First-principles data

a free-standing (001) film of 6 cation layers cut from antipolar orthorhombic (Pbca) Hf0.5Zr0.5O2, indexed on a 10.0 × 5.2 × 5.1 Å cell, Hf and Zr in alternate planes, with 2 H2O taken up on each face per 53 Å² cell by r2SCAN+rVV10 (remark: not checked against measurements) → σ_surf along the 5.24 Å cell vector (tension-positive convention) 0.43 N/m, in-plane surface stress normal to the 5.24 Å lattice vector (positive = tensile) 0.71 N/m, abs. shear surface stress (along the 5.24 Å cell axis) 0.00 N/m